Relaxed structures from a DFT study of the reaction PCl3(g) → PCl2* + Cl* (dissociative adsorption; the two halves go to facing atoms of two dimer rows) at whichever two nearby dimer atoms give the lowest path (bare Ge and bare Ge) on clean Ge(001)-2×1

They can include metastable forms and reference structures, such as a clean host or a free molecule. Learned potentials proposed many of the starting structures, and made any amorphous part.

A slab (Cl3Ge112H34P), relaxed in r2SCAN+rVV10 with the first 64 atoms held:
150
Lattice="16.001 0 0 0 16.001 0 0 0 27.5" pbc="T T F"
H 2 0.829 6
H 6 0.829 6
H 10.001 0.829 6
H 14.001 0.829 6
H 2 3.171 6
H 6 3.171 6
H 10.001 3.171 6
H 14.001 3.171 6
H 2 4.829 6
H 6 4.829 6
H 10.001 4.829 6
H 14.001 4.829 6
H 2 7.171 6
H 6 7.171 6
H 10.001 7.171 6
H 14.001 7.171 6
H 2 8.83 6
H 6 8.83 6
H 10.001 8.83 6
H 14.001 8.83 6
H 2 11.172 6
H 6 11.172 6
H 10.001 11.172 6
H 14.001 11.172 6
H 2 12.83 6
H 6 12.83 6
H 10.001 12.83 6
H 14.001 12.83 6
H 2 15.172 6
H 6 15.172 6
H 10.001 15.172 6
H 14.001 15.172 6
Ge 2 2 7
Ge 6 2 7
Ge 10.001 2 7
Ge 14.001 2 7
Ge 2 6 7
Ge 6 6 7
Ge 10.001 6 7
Ge 14.001 6 7
Ge 2 10.001 7
Ge 6 10.001 7
Ge 10.001 10.001 7
Ge 14.001 10.001 7
Ge 2 14.001 7
Ge 6 14.001 7
Ge 10.001 14.001 7
Ge 14.001 14.001 7
Ge 0 2 8.414
Ge 4 2 8.414
Ge 8.001 2 8.414
Ge 12.001 2 8.414
Ge 0 6 8.414
Ge 4 6 8.414
Ge 8.001 6 8.414
Ge 12.001 6 8.414
Ge 0 10.001 8.414
Ge 4 10.001 8.414
Ge 8.001 10.001 8.414
Ge 12.001 10.001 8.414
Ge 0 14.001 8.414
Ge 4 14.001 8.414
Ge 8.001 14.001 8.414
Ge 12.001 14.001 8.414
Ge 4.058 0.002 9.821
Ge 7.987 0.005 9.823
Ge 12.06 0.002 9.825
Ge 15.985 0 9.827
Ge 4.019 4 9.828
Ge 7.939 3.998 9.825
Ge 12.013 3.994 9.819
Ge 15.946 3.997 9.818
Ge 4.059 8 9.826
Ge 7.978 8 9.821
Ge 12.045 8.002 9.824
Ge 15.988 8.001 9.827
Ge 4.016 11.999 9.828
Ge 7.95 12 9.825
Ge 12.02 12.002 9.817
Ge 15.943 12.002 9.822
Ge 10.027 0.004 11.147
Ge 1.972 4.001 11.145
Ge 9.973 4 11.143
Ge 10.012 8.01 11.146
Ge 1.97 11.998 11.15
Ge 9.986 11.998 11.142
Ge 2.03 15.999 11.146
Ge 2.031 8.001 11.152
Ge 6.025 0.009 11.32
Ge 5.976 4.009 11.34
Ge 13.975 3.985 11.31
Ge 6.025 7.994 11.333
Ge 14.019 8.003 11.318
Ge 5.981 11.992 11.33
Ge 13.974 12.012 11.321
Ge 14.027 15.995 11.334
Ge 2 2 12.533
Ge 2 5.998 12.54
Ge 9.965 5.997 12.505
Ge 1.999 10.001 12.548
Ge 9.995 10.007 12.521
Ge 1.999 13.999 12.537
Ge 10.037 14.005 12.509
Ge 10 2.004 12.551
Ge 5.995 2.001 12.794
Ge 14.006 1.998 12.79
Ge 6.012 6.004 12.814
Ge 14.019 5.985 12.752
Ge 5.989 9.993 12.799
Ge 14.008 10.008 12.77
Ge 5.981 14.007 12.769
Ge 13.992 14.002 12.803
Ge 11.913 5.997 14.036
Ge 11.927 1.843 14.146
Ge 3.909 1.873 14.131
Ge 0.09 2.126 14.13
Ge 8.077 2.148 14.148
Ge 0.075 5.858 14.124
Ge 8.124 5.898 14.12
Ge 3.913 6.135 14.14
Ge 3.91 9.865 14.15
Ge 8.108 10.015 14.086
Ge 11.9 9.985 14.058
Ge 0.072 10.14 14.131
Ge 0.084 13.866 14.132
Ge 8.095 13.987 14.051
Ge 3.911 14.13 14.135
Ge 11.886 14.118 14.113
Ge 9.041 0.052 14.94
Ge 10.968 3.936 14.94
Ge 3.012 4.004 14.919
Ge 0.947 7.999 14.892
Ge 3.011 11.999 14.922
Ge 0.985 15.995 14.916
Ge 8.768 7.971 15.285
Ge 11.261 7.98 15.31
Ge 8.758 12.016 15.347
Ge 11.266 12.032 15.265
Ge 3.377 0.003 15.747
Ge 0.617 3.996 15.747
Ge 3.32 7.995 15.748
Ge 8.585 4.027 15.75
Ge 0.616 12.002 15.756
Ge 11.425 15.972 15.758
H 11.811 7.946 16.742
H 8.219 12.093 16.778
Cl 6.288 8.83 17.324
Cl 12.038 12.011 17.316
P 8.163 7.965 17.569
Cl 9.323 9.581 18.155

A slab (Cl3Ge112H32P), relaxed in r2SCAN+rVV10 with the first 64 atoms held:
148
Lattice="16.001 0 0 0 16.001 0 0 0 27.5" pbc="T T F"
H 2 0.829 6
H 6 0.829 6
H 10.001 0.829 6
H 14.001 0.829 6
H 2 3.171 6
H 6 3.171 6
H 10.001 3.171 6
H 14.001 3.171 6
H 2 4.829 6
H 6 4.829 6
H 10.001 4.829 6
H 14.001 4.829 6
H 2 7.171 6
H 6 7.171 6
H 10.001 7.171 6
H 14.001 7.171 6
H 2 8.83 6
H 6 8.83 6
H 10.001 8.83 6
H 14.001 8.83 6
H 2 11.172 6
H 6 11.172 6
H 10.001 11.172 6
H 14.001 11.172 6
H 2 12.83 6
H 6 12.83 6
H 10.001 12.83 6
H 14.001 12.83 6
H 2 15.172 6
H 6 15.172 6
H 10.001 15.172 6
H 14.001 15.172 6
Ge 2 2 7
Ge 6 2 7
Ge 10.001 2 7
Ge 14.001 2 7
Ge 2 6 7
Ge 6 6 7
Ge 10.001 6 7
Ge 14.001 6 7
Ge 2 10.001 7
Ge 6 10.001 7
Ge 10.001 10.001 7
Ge 14.001 10.001 7
Ge 2 14.001 7
Ge 6 14.001 7
Ge 10.001 14.001 7
Ge 14.001 14.001 7
Ge 0 2 8.414
Ge 4 2 8.414
Ge 8.001 2 8.414
Ge 12.001 2 8.414
Ge 0 6 8.414
Ge 4 6 8.414
Ge 8.001 6 8.414
Ge 12.001 6 8.414
Ge 0 10.001 8.414
Ge 4 10.001 8.414
Ge 8.001 10.001 8.414
Ge 12.001 10.001 8.414
Ge 0 14.001 8.414
Ge 4 14.001 8.414
Ge 8.001 14.001 8.414
Ge 12.001 14.001 8.414
Ge 4.058 0.002 9.821
Ge 7.986 0.003 9.824
Ge 12.058 0 9.827
Ge 15.985 0.001 9.825
Ge 4.018 4 9.827
Ge 7.94 4 9.827
Ge 12.013 3.996 9.82
Ge 15.946 3.997 9.818
Ge 4.06 7.999 9.825
Ge 7.979 8 9.823
Ge 12.047 8.001 9.825
Ge 15.99 8 9.824
Ge 4.016 12.001 9.826
Ge 7.95 11.999 9.828
Ge 12.018 12.003 9.82
Ge 15.943 12.003 9.821
Ge 2.03 0 11.145
Ge 1.972 4.001 11.145
Ge 9.975 3.999 11.149
Ge 1.97 12 11.147
Ge 10.024 -0.001 11.151
Ge 2.032 8.003 11.151
Ge 10.013 8.007 11.152
Ge 9.986 12.003 11.152
Ge 6.025 0.009 11.321
Ge 5.974 4.007 11.338
Ge 13.976 3.982 11.309
Ge 6.024 7.994 11.332
Ge 14.024 8.001 11.314
Ge 5.977 11.996 11.328
Ge 13.975 12.015 11.32
Ge 14.029 15.996 11.329
Ge 2 2.001 12.533
Ge 9.998 2 12.547
Ge 1.999 6 12.538
Ge 9.952 6.003 12.521
Ge 2.002 10.004 12.544
Ge 10 10.005 12.531
Ge 1.998 14.002 12.536
Ge 10.04 14.001 12.529
Ge 14.024 5.984 12.749
Ge 5.996 2.002 12.794
Ge 14.004 1.996 12.789
Ge 6.005 6.001 12.812
Ge 5.985 9.997 12.792
Ge 14.019 10.004 12.761
Ge 5.979 14.008 12.772
Ge 13.995 14.006 12.8
Ge 11.927 6.005 14.048
Ge 11.924 1.839 14.14
Ge 3.91 1.871 14.132
Ge 0.088 2.124 14.128
Ge 8.078 2.147 14.145
Ge 0.077 5.855 14.122
Ge 8.106 5.887 14.131
Ge 3.909 6.132 14.139
Ge 3.91 9.865 14.148
Ge 8.092 10.036 14.086
Ge 11.927 9.983 14.062
Ge 0.076 10.141 14.125
Ge 0.084 13.866 14.13
Ge 8.079 13.974 14.078
Ge 3.908 14.13 14.132
Ge 11.9 14.126 14.119
Ge 9.033 0.047 14.933
Ge 10.971 3.939 14.925
Ge 3.01 4.001 14.919
Ge 0.946 7.998 14.887
Ge 3.012 11.998 14.921
Ge 0.985 15.994 14.915
Ge 8.745 7.98 15.259
Ge 11.259 7.987 15.328
Ge 11.283 12.033 15.252
Ge 8.756 12.007 15.41
Ge 3.377 0 15.747
Ge 0.615 3.993 15.746
Ge 3.318 7.994 15.744
Ge 8.592 4.018 15.753
Ge 0.615 12.001 15.754
Ge 11.418 15.977 15.76
Cl 12.104 12.006 17.286
Cl 6.254 8.719 17.358
P 8.204 8.027 17.559
Cl 9.237 9.76 18.043
